H3PO4-promoted aqueous-phase hydrolysis of the Si-N linkage in the SiF3-NHSi(CH3)3 cluster representing SiCN, 3 additional explicit H₂O, etchant at 1 mol L⁻¹, associative reaction path; ωB97M-V/C-PCM//B3LYP-D4 (remark: this method missed its lab check); G(reactant complex) − G(separated reactants) at 25 °C 36.9 kJ/mol; G(TS1) − G(separated reactants) for Si–O formation at 25 °C 43.0 kJ/mol; relative Gibbs energy of intermediate 1 (adduct, 25 °C, separated reactants = 0) 34.5 kJ/mol; free energy of the hydrogen-transfer transition state TS2 with respect to the isolated reactants at 25 °C 32.5 kJ/mol; relative Gibbs energy of the adduct INT2 (25 °C, separated reactants as zero) -10.7 kJ/mol; ΔG(TS3, Si–O formation) vs. separated reactants at 25 °C 3.5 kJ/mol
rearranged form of bare β-Si3N4(0001), one impact of a neutral 25 eV Cl atom, incident along the normal, on a line that passes 1.78 Å from N 0.8 Å below the top and 0.46 Å from Si 1.9 Å below the top, slab at 0 K; PBEsol on r2SCAN geometries (remark: not checked against measurements; one trajectory, not a mean); residual energy change of the relaxed slab with the Cl and everything it emitted, at rest, versus the pristine slab and the isolated projectile -1.88 eV
InAl3P4 (space group P-43m, #215), Zr at the Al position (Zr_Al), chemically ordered alloy; HSE06 (remark: a further charge may be stable; this method missed its lab check); highest stable charge q 1 e; lower end of the stable charge-state range 0.00 e
α-cristobalite SiO2(101) slab bearing 4.9 single silanols (≡Si-OH) per square nanometer of surface, band of the O-C stretch of CH3 bonded to O (the higher in wavenumber of 2 such; one mode per cell) at the reacting site after the step O-Hf(OMe)3* → O-HfH(OMe)2* + H2C=O (earlier: Hf(OMe)4 monomer binds at O-H and loses OMe as MeOH), cell area 1.6 nm²; PBEsol (remark: not checked against measurements; another conformer than in r2SCAN+rVV10; the product may have lower forms); I_IR per cell (E ⊥ surface) 9.0 km/mol
protonolysis reaction SiClF2CH3(g) + HF(g) → SiClF3(g) + CH4(g); transition-state theory with Eckart tunneling on r2SCAN-D4//ωB97X-D3(BJ) (remark: the same calculation in ωB97M-V missed its lab check on rates); log10 k_HPL at 100 °C (k in cm³/molecule/s) -31.9; log10 k_HPL at 200 °C (k in cm³/molecule/s) -28.1; log10 k_HPL at 300 °C (k in cm³/molecule/s) -25.5; log10 k_HPL at 400 °C (k in cm³/molecule/s) -23.7
amorphous In-Ga oxide (In:Ga = 1:5), 60 Ga atoms, defect-free, quenched sample 7; r2SCAN (remark: not checked against measurements; a learned potential made the glass); standard deviation of per-atom Ga 1s binding-energy shifts in the initial-state approximation 0.32 eV; most negative Ga 1s core-level binding-energy shift from the average (initial-state approximation) -0.68 eV; maximum ΔE_B(Ga 1s) (initial-state, relative to the atoms' mean) 0.85 eV
amorphous In2O3, O atom (of a hydroxyl; neighbours In at 2.23 Å (which has 5 O), In at 2.27 Å (6 O), In at 2.42 Å (6 O); H at 0.993 Å; 0.99 Å from the defect) at interstitial H (charge -1; as a hydroxyl; nearest metals In at 2.6 Å, In at 2.7 Å, In at 2.7 Å, In at 2.8 Å and In at 2.9 Å); LAK ΔSCF on r2SCAN geometries (remark: a learned potential made the glass; it may ionize in a larger cell; metals trap two of the electrons, and in HSE06 such forms are almost never as stable as charge +1; includes a lasting rearrangement of the glass; without the cell's charged background, about 0.2 eV higher per unit of positive charge); ΔE_B(O 1s) with respect to the pristine-film O average 0.73 eV
the reaction CoCl2* → CoCl* + Cl* on Al/Co-terminated CoAl(110) precovered with 17.6 Co per nm², 0.91 nm² cell; RPBE//rev-vdW-DF2 (remark: the barrier may be too high, as the path starts above the reactants' lowest state; may include the slab's own magnetism); TS energy vs. gas-phase reactant -1.95 eV
a-InGaZnO4 (low density, 5.24 g/cc), O atom (neighbours Ga at 1.84 Å (which has 4 O), Zn at 1.85 Å (3 O), Zn at 1.90 Å (3 O); 2.82 Å from the defect) at an O vacancy (charge 0; the missing O was bonded to 1 In and 3 Zn; nearest metals Zn at 1.8 Å, In at 1.9 Å, Zn at 2.3 Å and Zn at 2.7 Å), convolved with a 1 eV broadening function, energies calibrated on the observed peak of ZnO; r2SCAN with a full core hole (remark: such values missed their lab check; a learned potential made the glass); photon energy at which the O K-edge absorption cross section first reaches 0.25 Mb 532.34 eV; centroid energy of the O K-edge absorption spectrum between 528 and 548 eV 538.78 eV; location of the 1st of 4 maxima in the O K-edge absorption cross-section 534.8 eV; photon energy of O K-edge absorption peak 2 of 4 540.8 eV; photon energy at the 3rd of 4 O K-edge absorption maxima 543.3 eV; O K-edge XAS peak position (4th of 4 peaks) 545.7 eV
BP (F-43m) with Cd on 6.25% of the B sites (2.7×10²¹ cm⁻³), periodic array of neutral dopants, at the undoped r2SCAN lattice, no spin-orbit coupling; LAK on r2SCAN geometries (remark: not checked against measurements; its carriers are neither clearly free nor bound); conduction-band shift ΔE_c relative to the undoped crystal, aligned at the host cores 0.184 eV; spectral weight retained by the conduction band edge 89 %; fraction of the conduction band edge state on cadmium 5.4 %
clean p(2×2)-reconstructed Ge(100) surface with asymmetric (buckled) dimers after uptake of 0.8 S atoms/nm², 1.28 nm² surface cell; r2SCAN+rVV10 (remark: this method missed its lab check on level shifts); modification-induced vacuum level shift, measured against the potential deep inside the slab 0.22 eV
reaction Rh(acac)(cod)* → Rh(cyclo[CCH2CH2CHCHCH2CH2CH])(acac)* + H* on Rh(211) precovered with 1.1 acac per nm², 1.78 nm² cell, acac: acetylacetonate, cod: 1,5-cyclooctadiene; rev-vdW-DF2 (remark: this method missed its lab check on clean surfaces' barriers; the clean surface was searched harder than the layer); E_TS(covered) − E_TS(clean), both relative to the gas phase 0.04 eV
a-In–Ga–Zn–O with cation ratio In:Ga:Zn = 1:1:4, Zn atom (bonded to 4 O; to 5 O without the defect; 2.33 Å from the defect) at interstitial H (charge +1; as a hydroxyl; nearest metals Zn at 2.3 Å, Ga at 2.4 Å, Zn at 2.5 Å, Ga at 2.6 Å and Zn at 3.1 Å); LAK on r2SCAN geometries (remark: such values missed their lab check; a learned potential made the glass; includes a lasting rearrangement of the glass; the sign means little, as η is near 1); QCC C_Q for Zn-67 -10.0 MHz
glassy AlF3, ligand transfer F* + AlH(CH3)2 → H* + AlF(CH3)2, which hands H to a top Al atom (originally bonded to 5 F), 1.39 nm² surface cell; ωB97M-V//r2SCAN+rVV10 (remark: not checked against measurements; one site of one small amorphous model); lowest bound-state energy found, referenced to the separated reactants -2.19 eV; reaction energy from the most strongly bound state found to the separated products 2.01 eV
an adlayer of atomic Br on Al-terminated D023-ZrAl3(110), 1.47 nm² cell; RPBE//rev-vdW-DF2 (remark: not checked against measurements); average formation energy per adsorbed species at 0.7 per square nanometre, relative to Br2 in the gas phase -2.10 eV; average formation energy per adsorbed species at 2.7 per square nanometre, relative to Br2 in the gas phase -2.00 eV; average formation energy per adsorbed species at 4.1 per square nanometre, relative to Br2 in the gas phase -1.89 eV; average formation energy per adsorbed species at 5.4 per square nanometre, relative to Br2 in the gas phase -1.74 eV; average formation energy per adsorbed species at 6.8 per square nanometre, relative to Br2 in the gas phase -1.63 eV; average formation energy per adsorbed species at 8.2 per square nanometre, relative to Br2 in the gas phase -1.45 eV
reaction Cu(hfac)(cod)* → Cu(CF3C(O)CC(CF3)O)(cod)* + H* on Al-terminated θ-CuAl2(001) precovered with 3.8 C2H5 per nm², 1.83 nm² cell, cod: 1,5-cyclooctadiene, hfac: hexafluoroacetylacetonate; harmonic transition-state theory on r2SCAN+rVV10//rev-vdW-DF2 (remark: the same calculation in rev-vdW-DF2 missed its lab check on clean surfaces' barriers; the surface itself rearranges; the layer rearranges into a higher form than its reference, and a lower one may exist; may be too fast, as any rise to the separated fragments isn't counted); log10 of the reactive sticking coefficient at 300 °C, neglecting site blocking by the layer -0.7
silicon carbodiimide nitride (space group Aea2, #41), Co at the C position (Co_C), atoms exchanged with reservoirs of the pure elements; HSE06 (remark: a hybrid suits this metal reservoir poorly; not checked against measurements); formation energy for E_F in the middle of the band gap 4.28 eV; ground-state defect charge for E_F − E_V = E_g/2 -1 e; defect formation energy at the valence band maximum (q = +1) 3.46 eV; defect formation energy at the valence band maximum (q = 0) 4.34 eV; defect formation energy at the valence band maximum (q = -1) 7.17 eV; defect formation energy at the valence band maximum (q = -2) 10.26 eV
amorphous In-Ga mixed oxide with a molar In-to-Ga ratio of 2:1, In atom (neighbours O at 2.11, 2.13, 2.15, 2.24, 2.25 and 2.39 Å; nearest metal In at 3.35 Å; 3.11 Å from the defect) at interstitial H (charge +1; as a hydroxyl; nearest metals Ga at 2.4 Å, In at 2.6 Å, Ga at 2.9 Å, In at 2.9 Å and In at 3.1 Å); LAK ΔSCF on r2SCAN geometries (remark: not checked against measurements; a learned potential made the glass; without the cell's charged background, about 0.2 eV higher per unit of positive charge); ΔE_B(In 3d) with respect to the pristine-film In average 0.38 eV
substitutional carbon (C_O) near the interface in an amorphous SiO2-on-InGaZnO4 stack, both layers amorphous, 5.4 Å from interface 1 on the amorphous InGaZnO4 side; r2SCAN (remark: one site in one model; a metastable level in HSE06; the glass itself may hold the carrier; includes a wider rearrangement of the stack; an unsure charge correction; the same calculation in HSE06 missed its lab check); (+3/+2) charge transition level above the a-InGaZnO4 VBM 1.42 eV
a-In–Ga–Zn–O with cation ratio In:Ga:Zn = 3:2:1, O atom (bonded to 2 In and 1 Ga; 3.16 Å from the defect) at an O vacancy holding one H (charge +1; as H on metal; the missing O was bonded to 3 In and 1 Ga; nearest metals In at 2.1 Å, In at 2.3 Å, In at 2.3 Å, Ga at 2.4 Å and Ga at 3.7 Å); LAK on r2SCAN geometries (remark: such values missed their lab check; a learned potential made the glass); ¹⁷O quadrupolar coupling constant C_Q 4.63 MHz
Ag interstitial near the amorphous HfO2/amorphous InGaZn4O7 interface, 3.7 Å deep in a-InGaZn4O7 from interface 2, 4 O bonded in charge state +5, 3 O + 3 Zn bonded in charge state +1; r2SCAN (remark: one site in one model; a metastable level in HSE06; the glass itself may hold the carrier; includes a wider rearrangement of the stack; involves a charge at which the stack's own anions bond to each other; the defect moves or rebonds away from this site; its depth differs with its charge); (+4/+3) charge transition level above the a-InGaZn4O7 VBM 0.22 eV; (+3/+2) charge transition level above the a-InGaZn4O7 VBM 0.25 eV
In dangling-bond defect (two In–P back bonds, one In–O) in the interfacial region of HfO2 on In-terminated InP(001), bottom cation-terminated (001) InP/HfO2 interface #2, site 1.0 Å into InP; HSE06 (remark: one site in one model; one charge is only metastable; the carrier is trapped on other atoms nearby; this method failed its lab check on Si and SiC); ε(+1/-1) − E_VBM, InP 1.80 eV; E_c − E(+1/-1), InP -0.47 eV; (+1/-1) charge transition level above the a-HfO2 VBM 3.33 eV; E_C − E_t (+1/-1, a-HfO2) 2.22 eV
OH-terminated m-ZrO2(-111) (4.5 bridging OH nm⁻²), surface Zr atom (bonded to 6 O, and to F of the adsorbate; 1.6 Å below the adsorbate-free surface's top heavy atom) beside intact adsorbed XeF2, θ = 0.75 nm⁻²; r2SCAN ΔSCF on r2SCAN+rVV10 geometries (remark: its lab check passed, but had no case like this; at best metastable, as a reacted form is lower; less sure for a transition metal in a compound); Zr 3d5/2 core-level shift with respect to the substrate line -0.15 eV; Zr 3d5/2 BE shift from the substrate line (initial-state part only) -0.27 eV; final-state (screening) contribution to the Zr 3d5/2 binding energy shift from the substrate line 0.12 eV
SiO2 on polar Al0.25Ga0.75N surfaces, interstitial H (charge -1; 4.5 Å into the Al0.25Ga0.75N from the interface at the N face (000-1) of Al0.25Ga0.75N; nearest its centre are H at 0.0 Å, Al at 1.7 Å and Al at 1.8 Å) in a stack; PBEsol on HSE06 geometries (remark: atoms' shifts narrowly missed their lab check; one small model of the interface); initial-state Al 2p BE with the defect minus that without it, for one atom 1.7 Å from the defect center -0.61 eV; initial-state Al 2p BE with the defect minus that without it, for one atom 1.8 Å from the defect center -0.56 eV; initial-state Ga 2p BE with the defect minus that without it, for one atom 1.9 Å from the defect center -0.67 eV; initial-state N 1s binding-energy shift caused by the defect (one atom 2.3 Å from the defect's centre, the 4th highest in value of 4 sorts there) -0.84 eV; initial-state N 1s BE shift due to the defect for the atom with the 3rd highest of 4 distinct values 2.3 Å from its center -0.70 eV; initial-state N 1s core-level binding-energy shift from the defect, 2-atom mean at 2.3 Å from the defect's centre, sort ranked 2nd highest in value of 4 there -0.52 eV
NbSi2 (space group P6222), Na migration by the vacancy mechanism, on Si's site, paired with a vacancy of Si; r2SCAN (remark: not checked against measurements; activation energies built on it missed their lab check); diffusion barrier along [001] 1.53 eV; upper bound on the 3D migration barrier 1.71 eV; highest transition-state energy among the impurity hops, referenced to the ground-state impurity–vacancy complex 0.08 eV
vacant O site in amorphous In–Mg oxide (In:Mg = 5:1), mean over sites, E_F = E_c, versus ½O2; DD-PBE0 (remark: a learned potential made the glass; not checked against measurements; some of its traps are shallow in r2SCAN, and may ionise in a larger cell); formation energy at charge 0 3.33 eV
α-quartz germanium oxide, P–Y complex (P_Ge–Y_Ge), charge 0, C1 symmetry, local vibrational mode: the 5th highest of 9, in a phonon gap; r2SCAN; angle between the c axis and the displacement of the defect P atom 55 deg
reaction Ti(CH3)Cp2* → TiCp2* + CH3* on N/Ti-terminated TiN(100); rev-vdW-DF2 (remark: this method missed its lab check; the barrier may be far too high, as the path may not begin at the reactant's lowest pose); forward activation barrier from the adsorbed reactant 1.40 eV
bare Ru(0001), C atom (bonded to H, 2 C and Ru; one of 5 alike) of intact adsorbed RuCp2, coverage 0.99 per nm²; RPBE ΔSCF on r2SCAN+rVV10 geometries (remark: not checked against measurements; partly dissociated, with a bond stretched by over 18%; a charge-transfer final state, so the main line may lie higher); E_B(C 1s) + Φ(adsorbate-free surface) − E_B(C 1s, C bonded to H, 2 C and Ru in RuCp2 gas) -0.36 eV
short-circuited Pt(111)/wurtzite Al0.67Sc0.33N(0001)/Pt(111) capacitor, thickness 8 cation planes, zigzag-ordered alloy, fcc Pt electrode strained to the film, abrupt single-domain model, top-interface electrode layer adjacent to the film made entirely of Mo, polarization oriented toward the top interface; r2SCAN+rVV10 (remark: not checked against measurements; an electrode reconstructed); out-of-plane polarization change ΔP_z from the layered hexagonal phase to the film-center structure at zero field 104.5 μC cm⁻²; electric displacement field at the center of the film 103.6 μC cm⁻²; relative change in out-of-plane lattice spacing from bulk to film center at the same in-plane lattice -0.2 %
free-standing (001) slab of polar orthorhombic (Pca21) Hf0.5Zr0.5O2 with 6 cation layers, polarization along c, alternating Hf and Zr planes, 1 F⁻ adsorbed on the positive surface and as many O replaced by F on the negative surface per 26 Å² cell; LDA on r2SCAN+rVV10 geometries (remark: not checked against measurements; rough, as the bare film leaves this phase); per-pair energy of placing charges on the bare film's surfaces by reaction with HF and elimination of H2O (negative means energetically favourable) -1.855 eV
N substituting for O, with H added, near the a-Al2O3/a-InGaZn4O7 interface, 2.2 Å from interface 1 on the amorphous InGaZn4O7 side; HISS (remark: one site in one model; a metastable level in HSE06; the passivant doesn't stay bonded at the defect; includes a wider rearrangement of the stack; an unsure charge correction; its depth differs with its charge; the same calculation in HSE06 missed its lab check); (+5/+4) charge transition level above the a-InGaZn4O7 VBM 2.40 eV